compound	symmetry	system	method	remark	result
t-ZrO$_2$ (110) slab in vacuum (P42/nmc, 6 cation layers)	-	indices for (a, b, c) = (3.6, 3.6, 5.2) Å, 4 H$_2$O(ads) per 26 Å² on each side	one-shot HSE06 on r²SCAN+rVV10 orbitals and geometries	this method missed its lab check; some molecules are loosely bound and turn easily; sensitive to the arrangement of H; the k-mesh can miss a band edge	bulk-referenced ionization potential (average of the two surfaces) 7.43 eV
the gas-phase reaction Sr(OEt)2 → Sr(OEt) + OEt	-	-	PBE0-D3(BJ)	-	reactant Sr-O distance to the leaving group 2.152 Å; total WMBO to the leaving ligand 0.33; inverse compliance constant of the breaking bond 199 N/m; q$_{Bader}$(leaving ligand) in the reactant -0.82 e; electronic dissociation energy to unrelaxed fragments 372 kJ/mol
intermetallic LaAu$_2$	P6/mmm	-	RPBE + Boltzmann transport with electron-phonon scattering	the same calculation in r2SCAN missed its lab check; the lattice has imaginary phonons at 295 K in one or more functionals; the phonons aren't converged	ρ$_{ph}$ along the a axis at 295 K 30.5 μΩ-cm; electron-phonon resistivity at 295 K along [001] 43.5 μΩ-cm; 295 K lattice-scattering resistivity ρ$_{ph}$ (harmonic mean over the three principal axes) 33.8 μΩ-cm; EMFP at 295 K (ρλ product / phonon-limited resistivity) 3.78 nm
N(CH$_3$)$_2$* + CH$_3$OH* → HN(CH$_3$)$_2$* + CH$_3$O* on Mo(321)	-	-	harmonic transition-state theory on RPBE//rev-vdW-DF2	-	log10 k$_{fwd}$ (s⁻¹ per site, unit coverages) at 200 °C 7.9; log10 k$_{fwd}$ (s⁻¹ per site, unit coverages) at 300 °C 8.7; log10 k$_{fwd}$ (s⁻¹ per site, unit coverages) at 400 °C 9.3; log10 of the backward rate constant in site⁻¹ s⁻¹ at 300 °C and unit coverages 3.6
the reaction CCCCC* → CCC* + C2* on Si-terminated PtSi(011) (axes b < a < c)	-	-	harmonic transition-state theory on r²SCAN+rVV10//rev-vdW-DF2	the same calculation in rev-vdW-DF2 missed its lab check on barriers; the surface itself rearranges; a much lower path may exist	log10 of the backward rate constant in site⁻¹ s⁻¹ at 300 °C and unit coverages -0.8
reaction 2 Ni(acac)2(g) + SiCl4(g) + 4 H2(g) → Ni2Si(s) + 4 CH3C(O)CHCCH2(g) + 4 HCl(g) + 4 H2O(g)	-	acac: acetylacetonate	optB88-vdW//rev-vdW-DF2	this method missed its lab check, putting depositions too far uphill	electronic energy of reaction 8.69 eV; ΔG$_{rxn}$ (200 °C, each gas at 1 bar) 3.71 eV; ΔG$_{rxn}$ (300 °C, each gas at 1 bar) 2.70 eV; ΔG$_{rxn}$ (400 °C, each gas at 1 bar) 1.70 eV
amorphous SiO$_2$ surface bearing 4.1 OH groups per nm²	-	reaction MoOF4 → MoOF3* + F* at a full inhibitor layer of acetic acid (bound by AcOH + OH* → C2H3O2* + H2O; 3.4 per nm²), less one molecule per cell,, 1.45 nm² periodic slab, gas held at 10 Pa	transition-state theory on HSE06-D3(BJ)//r²SCAN+rVV10	not checked against measurements; one patch of a glass that a learned potential made; the slab has a lower form; with estimated vibrations	base-10 logarithm of the unimolecular rate constant from the adsorbed state in s⁻¹ at 400 °C 1.7
F⁻ attack on a Ga(OH)F(H$_2$O)-OGa(OH)$_2$(H$_2$O) cluster representing Ga$_2$O$_3$ with Ga–O bond rupture in aqueous medium	-	pathway with the entering group first bound to the metal, at 1 M etchant with 3 more explicit waters	LC-ωPBE-D3(BJ)/SMD//B3LYP-D4	this method missed its lab check; the metal has fewer neighbors than in many solids, so may react far more easily than its film; the metal may hold too few waters; ωB97M-V's barriers on metals are below measured ones; forms with a further bridge, which can be much lower, were left out	activation free energy at 25 °C (largest rise from the reactants or any earlier minimum) 24.9 kJ/mol; log10 of the Eyring rate constant per bond (s⁻¹) at 25 °C and 1 M etchant 8.4
Si vacancy near the interface of HfO2/SiO2 on Si0.75Ge0.25(001) strained to Si	-	7.3 Å into the Si0.75Ge0.25 from interface 1, the upper (001) face of Si0.75Ge0.25 against SiO2, at a site bonded to 2 Ge + 2 Si	TASK	one site in one model; one charge is only metastable; not converged with the cell's size; a charge may be bound only by the small cell; an unsure charge correction; the same calculation in HSE06 missed its lab check	defect transition level (0/-4) above E$_V$ of Si$_{0.75}$Ge$_{0.25}$ -0.12 eV; defect transition level (-2/-4) above E$_V$ of Si$_{0.75}$Ge$_{0.25}$ -0.75 eV
amorphous phase of In-Ga-Zn-O with 3:1:1 cation stoichiometry	-	In atom (bonded to 5 O; 3.64 Å from the defect) at an O vacancy holding one H (charge -1; as H on metal; the missing O was bonded to 2 In and 1 Zn; nearest metals In at 1.6 Å, In at 2.1 Å, In at 2.2 Å, Zn at 2.6 Å and Zn at 3.1 Å)	HSE06 on r²SCAN geometries	such values missed their lab check, which had only other elements; a learned potential made the glass; it may ionize in a larger cell; metals trap two of the electrons, and in HSE06 such forms are almost never as stable as charge +1	C_Q(¹¹⁵In) 193 MHz
gas-phase negative ion formation via e⁻ + MoO$_2$ClBr → MoO$_2$Cl⁻ + Br	-	-	CCSD(T)//ωB97X-D3(BJ)	not checked against measurements; some of this molecule's thresholds have a large triples correction; a ground state's spin is unsure	thermochemical reaction threshold ΔE(0 K) 1.17 eV
the aqueous equilibrium [Co(H2O)6]²⁺ + H2PO2⁻ ⇌ [Co(H2PO2)(H2O)5]⁺ + H2O	-	ligand, in any protonation state: hypophosphite	ωB97M-V/SMD//B3LYP-D4 with no outer waters	this method missed its lab check; the method's mean absolute error on like measurements is 8.1 log units	log K for binding at 25 °C 6.3; Δ$_r$G° at 25 °C -36.1 kJ/mol
gas-phase reaction Zr(NMe2)3(NEt2) → Zr(NMe2)2(NEt2) + NMe2	-	-	a collision-limit estimate on ωB97M(2)//PBE0-D3(BJ)	not checked against measurements	upper bound on log10(k∞/s⁻¹) at 200 °C -21.4; upper bound on log10(k∞/s⁻¹) at 300 °C -14.2; upper bound on log10(k∞/s⁻¹) at 400 °C -9.1
bixbyite In$_2$O$_3$	Ia$\bar{3}$	In-site B, In site with C2 symmetry, neutral charge state, off-site B resembling an interstitial-vacancy pair, defect concentration 1×10²⁰ cm⁻³	r²SCAN + T-matrix and Boltzmann transport	this method missed its lab check	lattice thermal conductivity at 300 K with defect scattering from the mass difference only 12.8 W/mK; κ$_L$ (300 K, defect IFC perturbation only) 8.73 W/mK
InGaZnO$_4$ (amorphous, low density, 5.24 g/cm³)	-	Zn atom (bonded to 4 O; 2.40 Å from the defect) at an O vacancy (charge +2; the missing O was bonded to 1 In, 1 Ga and 1 Zn; nearest metals In at 2.3 Å, Zn at 2.4 Å, Ga at 2.8 Å, In at 3.1 Å and Ga at 3.4 Å)	HSE06 on r²SCAN geometries	such values missed their lab check; a learned potential made the glass	⁶⁷Zn NMR quadrupolar coupling parameter C_Q 40.9 MHz
clean (110) surface of RuAl	-	O atom (bonded to C) of intact adsorbed Co(CO)3(NO), coverage 1.00 × 10¹⁴ cm⁻²	r²SCAN on r²SCAN+rVV10 geometries	at best metastable, as a reacted form is lower	ground-state partial charge on O from Bader analysis -1.13 e